Calculated properties

LiZn2ScS4 in P-3m1 was studied in HSE06, where its calculated band gap E_g equals 2.6 eV.